Calculated properties

crystal, case, method, remark, result
HBr* dissociation to Br* and H* on the Hf/N-terminated HfN(100) surface, -, harmonic transition-state theory on RPBE//rev-vdW-DF2, "probably too high; no saddle, as the path falls straight to the products; a reactant or product has no intact minimum", "300 °C reverse rate constant per site at unit coverages, log10(k/s⁻¹) -9.0"
reaction Rh(EtCp)(chd)* → Rh(cyclo[C(CHCH3)CHCHCHCH])(chd)* + H* on Rh(111), "chd: 1,3-cyclohexadiene", harmonic transition-state theory on optB88-vdW//rev-vdW-DF2, "the same calculation in rev-vdW-DF2 missed its lab check on barriers; an adsorbate's ring lies on the surface, and has nearly left its metal", "300 °C reverse rate constant per site at unit coverages, log10(k/s⁻¹) -7.6"
surface reaction Si₃H₈* → SiH₃SiH₂SiH₂* + H* on the (110) face of CsCl-type RuSi with mixed Ru–Si termination and 2.1 preadsorbed C(CH2)3 per nm², "0.97 nm² cell, tmm: trimethylenemethane", harmonic transition-state theory on RPBE//rev-vdW-DF2, the surface itself rearranges; an adsorbate has partly split, "300 °C reverse rate constant per site at unit coverages, log10(k/s⁻¹) -1.7"
reaction Zr(CH3CH(CH2)CH3)CpCl2* → Zr(CH3C(CH2)CH3)CpCl2* + H* on Al-terminated D023-ZrAl3(110), -, harmonic transition-state theory on optB88-vdW//rev-vdW-DF2, "the same calculation in rev-vdW-DF2 missed its lab check on barriers; a bond is so stretched that an adsorbate may be little more than its pieces; the barrier may be too low, as DFT didn't follow the whole path", "300 °C reverse rate constant per site at unit coverages, log10(k/s⁻¹) 11.1"
HCHO(ads) → CH₂(ads) + O(ads) on MeCp-covered Ir(111) (1.9 MeCp/nm²), 1.61 nm² surface supercell, harmonic transition-state theory on optB88-vdW//rev-vdW-DF2, the same calculation in rev-vdW-DF2 missed its lab check on clean surfaces' barriers; an adsorbed state may be short-lived, "300 °C reverse rate constant per site at unit coverages, log10(k/s⁻¹) 3.0"
"SiH₃Cl(ads) → SiH₃(ads) + Cl(ads) on Si-terminated IrSi(011), axes b < a < c, at an F precoverage of 5.1 nm⁻²", 1.57 nm² surface supercell, harmonic transition-state theory on RPBE//rev-vdW-DF2, -, "300 °C reverse rate constant per site at unit coverages, log10(k/s⁻¹) -8.2; log10(reaction probability per collision from the gas) at 300 °C, site blocking by the layer ignored -23.6"
"migration of the cyclic ligand from Ru(cyclo[CCHCHCHCHCH])* onto the Al/Ru-terminated RuAl(110) surface, leaving a bare Ru adatom", -, harmonic transition-state theory on rev-vdW-DF2, this method missed its lab check on barriers; the saddle has no imaginary mode on a rigid slab, "300 °C reverse rate constant per site at unit coverages, log10(k/s⁻¹) 9.1"
reaction Al(C2H5)(Cp)* → Al(Cp)* + C2H5* on Al/Ir-terminated IrAl(110), -, harmonic transition-state theory on RPBE//rev-vdW-DF2, "the barrier may be far too high, as the top wasn't joined to the reactant; no saddle, as the path falls straight to the products", "300 °C reverse rate constant per site at unit coverages, log10(k/s⁻¹) 2.8"